First-principles data

Mo2TaW2N5 [P3m1] | HSEsol+SOC | theoretical energy gap 0.00 eV